Compound & Symmetry & Case & Theory & Remark & Result \\
\hline
Ir at the bcc Mo Σ17 (530)[001] symmetric tilt grain boundary & - & one solute atom per 0.87 nm² & RPBE & only its sign in r2SCAN was checked against measurements & Rice-Wang change in cleavage work per impurity atom (negative when embrittling), impurity at its minimum-energy site on either cleaved surface 0.12 eV \\
Ta2Si & I4/mcm & free-standing 0.83 nm diameter [100] nanowire, 21 atoms per repeat, as Ta14Si7 & RPBE on rescaled r2SCAN geometries & functionals differ widely on its moments & largest local magnetic moment on any atom 0.00 μB \\
a-InGaZnO (In:Ga:Zn = 2:1:2) & - & Zn atom (bonded to 4 O; to 5 O without the defect; 3.65 Å from the defect) at an O vacancy (charge +2; the missing O was bonded to 1 In, 1 Ga and 1 Zn; nearest metals Zn at 2.7 Å, Zn at 2.7 Å, Ga at 2.8 Å, In at 3.1 Å and Ga at 3.6 Å) & HSE06 on r2SCAN geometries & such values missed their lab check; a learned potential made the glass; includes a lasting rearrangement of the glass; the sign means little, as η is near 1 & QCC C_Q for Zn-67 17.7 MHz \\
bare TiN(100) & - & ordered monolayer of the carboxylic acid C12H25NO2 (R-COOH → RCOO* + ½ H2, R = 11-aminoundecyl), 3.74 molecules per nm², 1 per cell & rev-vdW-DF2 & this kind of calculation missed its lab check & molecular layer thickness, taken as the vertical distance from the uncoated surface's top atom to the layer's top atom, H not counted 12.7 angstrom \\
As at the Al site near the cation-terminated In0.5Ga0.5As(001) interface with Al2O3 on top & - & 2.1 Å into the amorphous Al2O3 from interface 1, the upper cation-terminated (001) face of In0.5Ga0.5As against Al2O3, at a site bonded to 6 O, Fermi level at the VBM of In0.5Ga0.5As, against grey As and fcc Al & HISS & one site in one model; includes a wider rearrangement of the stack; not converged with the cell's size; a hybrid's energy for a metal is a doubtful reference; not checked against measurements & defect formation energy in charge state 0 5.99 eV \\
baddeleyite (zirconium dioxide) & - & substitutional selenium impurity at the oxygen site (SeO), charge +3, spin 1/2, on the O site with 3 Zr at a mean 2.09 Å, about C1 symmetry, nucleus: O with 4 Zr at 2.11 to 2.33 Å, 3.07 Å from the atom with the most spin & r2SCAN on HSE06 geometries & this charge is never the stable one & eQV_zz/h at the ¹⁷O nucleus -0.93 MHz; ∫(ρ↑ − ρ↓) dV over the atom's Voronoi cell 0.018 electrons \\
lone Fe adatom at a square-microfaceted A step on Ir(111) & - & - & transition-state theory on PBEsol with r2SCAN+rVV10's prefactor & the same calculation in r2SCAN+rVV10 missed its lab check on barriers & hopping rate per path along the step edge, at its foot, at 25 °C 0.0076 s⁻¹; hopping rate per path along the step edge, at its foot, at 100 °C 7.4 s⁻¹; hopping rate per path along the step edge, at its foot, at 250 °C 19000 s⁻¹; hopping rate per path along the step edge, at its foot, at 400 °C 1.5e+06 s⁻¹ \\
polar orthorhombic (Pca21) HfO2 with N on 3.12% of the anion sites and compensating vacancies on 1.56% of the O sites & - & (111) film at +2% biaxial strain, Hf32O61N2 cell, uniform polarization reversal with oxygen crossing the cation planes, through Pbcm & r2SCAN+rVV10 & - & anion switching displacement relative to the cations (mean) 0.747 angstrom; path-averaged dynamical charge of the anion -2.04 e \\
rutile titania & - & substitutional technetium impurity at the titanium site (TcTi), net spin 0 μB at charge +3 and 1 μB at charge +2 & DD-r2SCAN & depends on the cell's size; such values missed their lab check & energy released on relaxing charge state +3 from the equilibrium geometry of charge state +2 to its own 0.87 eV; Huang–Rhys factor on the q = +3 potential energy surface, starting from the q = +2 structure 14; ħΩ (charge +3, +3/+2 configuration coordinate) 53 meV; energy released on relaxing charge state +2 from the equilibrium geometry of charge state +3 to its own 0.90 eV; Huang–Rhys factor on the q = +2 potential energy surface, starting from the q = +3 structure 15; ħΩ (charge +2, +3/+2 configuration coordinate) 52 meV \\
H-terminated Ge(111) (one H per surface Ge atom) & - & band of the antisymmetric deformation of CH3 bonded to N (mixed with the umbrella of CH3 bonded to N; 12 modes per cell) at the reacting site after the step Ge-H* + Hf(NMe2)4 → Ge-Hf(NMe2)3* + HNMe2, 1.2 nm² cell & r2SCAN+rVV10 & the product may have lower forms & intensity-weighted band centre (harmonic) 1479 cm⁻¹; harmonic frequency with H replaced by D 1061 cm⁻¹ \\
BPSG dielectric containing three boron and two phosphorus atoms per 14 silicon atoms (represented by Si28B6P4O75) & - & reaction B-O + CH3OH → B-OCH3 + H-O of one molecule with one B-O bond, at one 1.36 Å bond picked as typical, with the attacked B bonded to 3 O, and the leaving O to 1 B and 1 Si at an angle of 139° to the bond & r2SCAN on r2SCAN+rVV10 geometries & barely checked against measurements; the glass is a bond-switching model; probably about 0.2 eV too low, to judge by coupled cluster on molecules & energy of the transition state with respect to the separated reactants (free molecule and glass) 1.61 eV \\
Ru(NH2)2F3 + NH3 → Ru(NH2)3F2 + HF (gas-phase protonolysis) & - & - & CCSD(T)//ωB97X-D3(BJ) & the same calculation in ωB97M-V missed its lab check on transition metals' reaction enthalpies & 298 K reaction enthalpy -7.6 kJ mol⁻¹ \\
Ti diffusion along the Σ5 (310)[001] symmetric tilt grain boundary in bcc W & - & - & RPBE & the same calculation in r2SCAN missed its lab check & E_segr vs the solute in its ground-state site in bulk W (<0 = bound) 0.09 eV \\
single Au atom adsorbed at the B step edge (triangular microfacet) of Mg(0001) & - & - & r2SCAN+rVV10 & this method missed its lab check on metal adatoms; the adatom is metastable, as it's lower once it enters or rearranges the surface & E_ads(step foot) relative to the gas-phase atom (negative = exothermic) -4.477 eV \\
amorphous InGaZnO4 cooled from the melt at 270 K/ps & - & O atom (neighbours Ga at 1.87 Å (which has 5 O), Zn at 1.90 Å (4 O), In at 2.05 Å (6 O)), defect-free, quenched sample 5, rearranged to a lower form, 1 eV broadening, energy scale calibrated to ZnO's measured peak & r2SCAN with a full core hole & not checked against measurements; a learned potential made the glass & O K-edge XAS peak cross-section (1st of 3 peaks) 1.19 Mb; σ_peak (O K-edge, 2nd of 3 peaks) 0.76 Mb; absolute height of the 3rd of 3 oxygen K-edge absorption peaks 0.66 Mb \\
substitutional Si on an Al site at the metastable Al-terminated θ-CuAl2(001)/N-terminated WC-type TaN(0001) coincidence interface & - & substituting for Al 3.6 Å from the interface plane, one solute atom per 1.08 nm², matched at 3:15 surface cells, rotated by 15°, TaN strained by 0.1% and -3.7% & DFT (r2SCAN) & not checked against measurements; an idealized interface, with no sites tried inside the TaN; the clean interface may be only metastable; a lower structure may exist & energy of the segregated solute minus that of the solute on a substitutional site in bulk CuAl2 -0.31 eV \\